HfZr2Si2 [P4/mbm] was studied in r2SCAN+rVV10, where its shear modulus equals 101 GPa and its Young's modulus equals 247 GPa.
Within r2SCAN+U, CaMo2O4 [Fd-3m] is found to have a shear modulus of 25 GPa and a Young's modulus of 72 GPa.
Within r²SCAN, ThAg2 [P6/mmm] is found to have a shear modulus of 38 GPa and a Young's modulus of 99 GPa.
SmIr3B2 [P6/mmm] was studied in r²SCAN, where its shear modulus equals 126 GPa and its Young's modulus equals 324 GPa.
Within r²SCAN, In8TcAs7S32 [I-4] is found to have a shear modulus of 11 GPa and a Young's modulus of 26 GPa.
Within r²SCAN, Sc10Ga3Sb3 [P-62m] is found to have a shear modulus of 58 GPa and a Young's modulus of 141 GPa.
Sc4GaTe [Pnma] was studied in r2SCAN+rVV10, where its shear modulus equals 44 GPa and its Young's modulus equals 110 GPa.
CaRu2GeN [Cmcm] was studied in r²SCAN, where its shear modulus equals 62 GPa and its Young's modulus equals 165 GPa.
Within r2SCAN+rVV10, Sc4Co3Cu [P4/mmm] is found to have a shear modulus of 57 GPa and a Young's modulus of 145 GPa.
Within r²SCAN, TiPd2Cu [Pmmn] is found to have a shear modulus of 64 GPa and a Young's modulus of 171 GPa.
In2ZrSe3 [P2_1/m] was studied in r2SCAN+rVV10, where its shear modulus equals 12 GPa and its Young's modulus equals 30 GPa.
Within r2SCAN+U, Li4Cr2Ti3V3O16 [P1] is found to have a shear modulus of 73 GPa and a Young's modulus of 185 GPa.
Within GGA-PBEsol, Ta2Cr2C3 [R-3m] is found to have a shear modulus of 111 GPa and a Young's modulus of 295 GPa.
Within r²SCAN, Cs2NaGdBr6 [Fm-3m] is found to have a shear modulus of 10 GPa and a Young's modulus of 25 GPa.
KHf2Te6 [Amm2] was studied in r2SCAN+rVV10, where its shear modulus equals 22 GPa and its Young's modulus equals 55 GPa.
Hf2Si [P63/mmc] was studied in r²SCAN, where its shear modulus equals 72 GPa and its Young's modulus equals 184 GPa.
Within GGA-PBEsol, A15 Mo3Ir is found to have a shear modulus of 120 GPa and a Young's modulus of 319 GPa.
Within r²SCAN, Mo2O3 [R-3c] is found to have a shear modulus of 169 GPa and a Young's modulus of 425 GPa.
Within r²SCAN, La2Rh6P [Fm-3m] is found to have a shear modulus of 37 GPa and a Young's modulus of 102 GPa.
Within r²SCAN, CaLaCu3 [Cmcm] is found to have a shear modulus of 16 GPa and a Young's modulus of 44 GPa.
Within r2SCAN+rVV10, LiAg7Cd4Si4Te8Se8 [P1] is found to have a shear modulus of 14 GPa and a Young's modulus of 38 GPa.
Al2CS [Pna2_1] was studied in r²SCAN, where its shear modulus equals 73 GPa and its Young's modulus equals 183 GPa.
AgPb4O4Cl [P4/n] was studied in r2SCAN+rVV10, where its shear modulus equals 15 GPa and its Young's modulus equals 38 GPa.
Within r²SCAN, ScTiO [P3m1] is found to have a shear modulus of 86 GPa and a Young's modulus of 214 GPa.